Simulation summary

| compound | symmetry | case | theory | result | experiment |
|---|---|---|---|---|---|
| orthorhombic Pb3Si5 | Pmm2, No. 25 | uniaxially strained by -1% along [100] | r²SCAN | electronic density of states near the Fermi level (within about 0.2 eV) 0.223 states/eV per atom; total energy per atom referenced to zero strain 0.671 meV/atom; uniaxial stress (tension positive) -0.628 GPa | - |
| monoclinic TiNbGe2Si2 | C2, No. 5 | - | GGA-PBEsol | electronic density of states near the Fermi level (within about 0.2 eV) 0.293 states/eV per atom | - |
| hexagonal TaTiN2 | P-6, No. 174 | biaxial ε_∥ = +1.5%, (0001) plane | GGA-PBEsol | (0001) out-of-plane strain -0.650 % | - |
| rock-salt ScN | Fm-3m, No. 225 | uniaxially strained by +1% along [001] | GGA-PBEsol | density ρ 4.351 g/cm³; mean nearest-neighbour distance 2.232 angstrom; smallest first-neighbour distance of scandium 2.232 angstrom; d_max from Sc to its first coordination shell 2.259 angstrom; ⟨ε_⊥⟩ -0.196 % | unstrained ScN (Fm-3m): density = 4.2 g/cm³ |
| cubic NaLi2 | Fd-3m, No. 227 | external pressure of 2.5 GPa | LDA+SOC | theoretical energy band gap 0.0 eV | - |
| orthorhombic TaCoCu | Cmcm, No. 63 | - | EAM (force field) | arithmetic mean of the Voigt and Reuss shear moduli 59.32 GPa; polycrystalline Young's modulus (Hill) 159.8 GPa; Voigt-Reuss-Hill Poisson ratio ν_VRH 0.347; aggregate compressional wave velocity V_P 4.452 km s⁻¹; transverse acoustic velocity v_T in polycrystalline form 2.155 km s⁻¹; θ_D from elastic constants 305.5 K | - |
| monoclinic Al6PAs3Sb2 | Cm, No. 8 | - | GGA-PBE | theoretical energy band gap 0.9 eV | - |
| trigonal WReS3Se | P3m1, No. 156 | - | GGA-PBE | theoretical energy band gap 0.0 eV | - |
| hexagonal Co2AgAu | P-6m2, No. 187 | uniaxially strained by +0.75% along [1-100] | r²SCAN | net magnetic moment μ 0.9 Bohr magnetons per atom | - |
| hexagonal YNi4B | P6/mmm, No. 191 | - | r²SCAN | V/N 12 A^3/atom | - |
| K2HgO2 | I4/mmm | -3% biaxial strain in the (110) plane | GGA-PBEsol | (110) out-of-plane strain 1.880 % | - |
| tetragonal BaSr2Zr3O9 | P4/mmm, No. 123 | - | rigid-ion Morse (force field) | V/N 15 A^3/atom | - |
| monoclinic CoPt4Pd3Si8 | Pm, No. 6 | - | PET-OMat-S (machine-learned potential) | V/N 15 A^3/atom | - |
| monoclinic HfWO5 | C2, No. 5 | biaxial ε_∥ = +3.6%, (100) plane | SCAN | effective mass of electrons 2.25 mₑ | - |
| W2Mo2S3Se5 | P3m1 | - | HSE | theoretical energy band gap 1.1 eV | - |
| monoclinic HfTaSi2O8 | C2/m, No. 12 | biaxial ε_∥ = -1.5%, (100) plane | r2SCAN+D3(BJ) | lattice constant a 14.78 angstrom; b 2.861 angstrom; c-axis lattice parameter 6.822 angstrom; density ρ 6.258 g/cm³; mean nearest-neighbour distance 1.759 angstrom; smallest first-neighbour distance of tantalum 1.953 angstrom | - |